formula, symmetry, case, theory, remark, result
intermetallic TiZn2Al5, C2/m, -, HSEsol, -, density of states within about 0.2 eV of the Fermi energy 0.241 states/eV per atom
intermetallic Ag7Al3, C2/m, -, MS1, "doubtful: the k-mesh, or the interpolation on it, may be too coarse", density of states within about 0.2 eV of the Fermi energy 0.233 states/eV per atom
HfCo3B2 (hafnium cobalt boride), P6/mmm, in the VCo3B2 lattice, DFT (LDA), -, density of states within about 0.2 eV of the Fermi energy 0.473 states/eV per atom; maximum local spin moment 0.000 μ_B
intermetallic LaPt3, Pm-3m, -, DFT-PBEsol, -, density of states within about 0.2 eV of the Fermi energy 0.593 states/eV per atom; average band velocity magnitude at EF 4.543 10⁵ m/s
ordered Hf0.25Ti0.75C, Pmmm, -, DFT-PBEsol, -, density of states within about 0.2 eV of the Fermi energy 0.269 states/eV per atom
intermetallic Y3Pd2In3, P-62m, "-2.4% biaxial strain parallel to (0001), zero out-of-plane strain", rMS-RPBEl, -, density of states within about 0.2 eV of the Fermi energy 0.618 states/eV per atom; strain energy 16.40 meV atom⁻¹; average in-plane stress (σxx + σyy)/2 (tensile > 0) -4.739 GPa
intermetallic CoNiAl2, P4/mmm, -, PBEsol+SOC, -, density of states within about 0.2 eV of the Fermi energy 0.548 states/eV per atom
Ca4Rh2Au2CN, I4/mmm, on the lattice of Sr4Rh2Au2CN, DFT-PBEsol, -, density of states within about 0.2 eV of the Fermi energy 0.307 states/eV per atom; modulus of rigidity (Hill average) 29.19 GPa; E_VRH 72.56 GPa; single-crystal elastic constant C11 65.48 GPa; single-crystal elastic constant C12 13.96 GPa; single-crystal elastic constant C13 16.79 GPa
MnN2Se2, P-3m1, -, DFT (LDA), -, density of states within about 0.2 eV of the Fermi energy 0.265 states/eV per atom; near-EF spin polarization -47.37 %; maximum local spin moment 2.792 μ_B
intermetallic Ti5Pd, P4/mmm, +0.8% uniaxial strain parallel to [001], LAK, -, density of states within about 0.2 eV of the Fermi energy 1.031 states/eV per atom
intermetallic Pt2Pd3, I4/mmm, -, OFR2, -, density of states within about 0.2 eV of the Fermi energy 1.942 states/eV per atom
Mn2CoS2O4, Cm, +0.8% uniaxial strain along [010], hybrid DFT (HSE06), -, density of states within about 0.2 eV of the Fermi energy 0.091 states/eV per atom; maximum local spin moment 2.934 μ_B